K₂Ag₂TiS₄ (C222, orthorhombic) | r2SCAN+rVV10 | electron density-of-states effective mass 0.95 m₀ | CB effective density of states at room temperature 2.3e+19 per cm³ | E_CB2 − E_CB1 0.37 eV | mh 0.83 m₀ | density-of-states mass md* for holes 2.3 m₀ | NV (300 K) 9e+19 per cm³
CeIn₂WO₈ (Cmmm, orthorhombic) | DFT-r2SCAN | electron density-of-states effective mass 37 m₀ | CB effective density of states at room temperature 5.7e+21 per cm³ | E_CB2 − E_CB1 0.01 eV | mh 1.1 m₀ | density-of-states mass md* for holes 3.8 m₀ | NV (300 K) 1.9e+20 per cm³
Sr₂Ag₂IrO₆ (C2/m, monoclinic) | DFT-r2SCAN | electron density-of-states effective mass 4.8 m₀ | CB effective density of states at room temperature 2.6e+20 per cm³ | CB1–CB2 separation within the CBM spin channel 0.34 eV | mh 2.1 m₀ | density-of-states mass md* for holes 2.2 m₀ | NV (300 K) 8.2e+19 per cm³
Na3AmI6 (C2) | r2SCAN+rVV10 | electron density-of-states effective mass 9.7 m₀ | CB effective density of states at room temperature 7.5e+20 per cm³ | CB1–CB2 separation within the CBM spin channel 2.73 eV | mh 4.5 m₀ | density-of-states mass md* for holes 4.0 m₀ | NV (300 K) 2e+20 per cm³
Cs₂MnW₃O₁₂ (R3̄m, rhombohedral) | r2SCAN+U | electron density-of-states effective mass 1.5 m₀ | CB effective density of states at room temperature 4.8e+19 per cm³ | CB1–CB2 separation within the CBM spin channel 0.00 eV | energy separation to the opposite-spin conduction band minimum 0.93 eV | mh 3.2 m₀ | density-of-states mass md* for holes 7.1 m₀
Bi4Ru6O19 (P1) | DFT-r2SCAN | electron density-of-states effective mass 7.7 m₀ | CB effective density of states at room temperature 5.4e+20 per cm³ | CB1–CB2 separation within the CBM spin channel 0.00 eV | mh 8.1 m₀ | density-of-states mass md* for holes 8.7 m₀ | NV (300 K) 6.4e+20 per cm³
K₄TlF₅ (I4/m, tetragonal) | DFT-r2SCAN | electron density-of-states effective mass 2.0 m₀ | CB effective density of states at room temperature 7.3e+19 per cm³ | E_CB2 − E_CB1 0.51 eV | mh 1.3 m₀ | density-of-states mass md* for holes 5.6 m₀ | NV (300 K) 3.3e+20 per cm³
perovskite TlCrO₃ | r2SCAN+U | electron density-of-states effective mass 0.36 m₀ | CB effective density of states at room temperature 5.5e+18 per cm³ | CB1–CB2 separation within the CBM spin channel 1.80 eV | mh 3.1 m₀ | density-of-states mass md* for holes 3.1 m₀ | NV (300 K) 1.4e+20 per cm³
Ba5Fe3F19 (I4/m) | r2SCAN+U | electron density-of-states effective mass 28 m₀ | CB effective density of states at room temperature 3.7e+21 per cm³ | CB1–CB2 separation within the CBM spin channel 0.00 eV | mh 28 m₀ | density-of-states mass md* for holes 23 m₀ | NV (300 K) 2.8e+21 per cm³
Rb2TeF8 (Imm2) | DFT-r2SCAN | electron density-of-states effective mass 1.3 m₀ | CB effective density of states at room temperature 3.7e+19 per cm³ | E_CB2 − E_CB1 4.72 eV | density-of-states mass md* for holes 18 m₀ | NV (300 K) 1.9e+21 per cm³ | E(VB) − E(VB−1) 0.24 eV
KCu₂P (I4₁/amd, tetragonal) | DFT-r2SCAN | electron density-of-states effective mass 0.48 m₀ | CB effective density of states at room temperature 8.3e+18 per cm³ | E_CB2 − E_CB1 0.24 eV | mh 0.48 m₀ | density-of-states mass md* for holes 1.4 m₀ | NV (300 K) 4.1e+19 per cm³
C17H12ClNO2 (P-1) | r2SCAN+rVV10 | electron density-of-states effective mass 5.6 m₀ | CB effective density of states at room temperature 3.3e+20 per cm³ | E_CB2 − E_CB1 0.17 eV | mh 3.7 m₀ | density-of-states mass md* for holes 3.1 m₀ | NV (300 K) 1.4e+20 per cm³
Bi2Fe2Al2O9 (Pbam) | r2SCAN+U | electron density-of-states effective mass 6.5 m₀ | CB effective density of states at room temperature 4.1e+20 per cm³ | CB1–CB2 separation within the CBM spin channel 0.00 eV | mh 6.1 m₀ | density-of-states mass md* for holes 8.5 m₀ | NV (300 K) 6.2e+20 per cm³
LaVN₃ (P1, triclinic) | DFT-r2SCAN | electron density-of-states effective mass 2.9 m₀ | CB effective density of states at room temperature 1.2e+20 per cm³ | E_CB2 − E_CB1 0.11 eV | mh 3.0 m₀ | density-of-states mass md* for holes 4.7 m₀ | NV (300 K) 2.6e+20 per cm³
K2SeI2Br4 (I4/m) | r2SCAN+rVV10 | electron density-of-states effective mass 1.4 m₀ | CB effective density of states at room temperature 4.3e+19 per cm³ | E_CB2 − E_CB1 0.89 eV | mh 1.6 m₀ | density-of-states mass md* for holes 5.0 m₀ | NV (300 K) 2.8e+20 per cm³
PbInMoF₆ (P3̄1c, trigonal) | r2SCAN+U | electron density-of-states effective mass 1.7 m₀ | CB effective density of states at room temperature 5.5e+19 per cm³ | CB1–CB2 separation within the CBM spin channel 0.00 eV | energy separation to the opposite-spin conduction band minimum 0.14 eV | mh 5.0 m₀ | density-of-states mass md* for holes 5.7 m₀
CaZnPBr (R3̄m, rhombohedral) | r2SCAN+rVV10 | electron density-of-states effective mass 1.0 m₀ | CB effective density of states at room temperature 2.6e+19 per cm³ | E_CB2 − E_CB1 0.53 eV | mh 0.79 m₀ | density-of-states mass md* for holes 2.1 m₀ | NV (300 K) 7.4e+19 per cm³
ZnAsF₅ (C2/c, monoclinic) | DFT-r2SCAN | electron density-of-states effective mass 12 m₀ | CB effective density of states at room temperature 1.1e+21 per cm³ | E_CB2 − E_CB1 0.00 eV | mh 2.8 m₀ | density-of-states mass md* for holes 7.3 m₀ | NV (300 K) 5e+20 per cm³
Rb₃K₄AgBr₈ (C2/m, monoclinic) | r2SCAN+rVV10 | electron density-of-states effective mass 0.42 m₀ | CB effective density of states at room temperature 6.8e+18 per cm³ | E_CB2 − E_CB1 1.85 eV | mh 10 m₀ | density-of-states mass md* for holes 10 m₀ | NV (300 K) 8.4e+20 per cm³
KAg₂UCl₈ (P1̄, triclinic) | r2SCAN+U | electron density-of-states effective mass 4.5 m₀ | CB effective density of states at room temperature 2.4e+20 per cm³ | CB1–CB2 separation within the CBM spin channel 0.01 eV | energy separation to the opposite-spin conduction band minimum 0.53 eV | mh 4.5 m₀ | density-of-states mass md* for holes 5.0 m₀
Li₃TlIn₂O₆ (C2/m, monoclinic) | DFT-r2SCAN | electron density-of-states effective mass 0.36 m₀ | CB effective density of states at room temperature 5.4e+18 per cm³ | E_CB2 − E_CB1 3.75 eV | mh 2.4 m₀ | density-of-states mass md* for holes 9.1 m₀ | NV (300 K) 6.9e+20 per cm³
AgAuP₃ (C2/m, monoclinic) | DFT-r2SCAN | electron density-of-states effective mass 0.43 m₀ | CB effective density of states at room temperature 7e+18 per cm³ | E_CB2 − E_CB1 0.67 eV | mh 0.39 m₀ | density-of-states mass md* for holes 0.45 m₀ | NV (300 K) 7.6e+18 per cm³
FeAs₄ (C2/m, monoclinic) | DFT-r2SCAN | electron density-of-states effective mass 0.40 m₀ | CB effective density of states at room temperature 6.4e+18 per cm³ | E_CB2 − E_CB1 0.48 eV | mh 0.24 m₀ | density-of-states mass md* for holes 0.77 m₀ | NV (300 K) 1.7e+19 per cm³
magnesium dititanate (C2/c, monoclinic) | DFT-r2SCAN | electron density-of-states effective mass 5.5 m₀ | CB effective density of states at room temperature 3.2e+20 per cm³ | E_CB2 − E_CB1 0.00 eV | mh 2.7 m₀ | density-of-states mass md* for holes 4.8 m₀ | NV (300 K) 2.6e+20 per cm³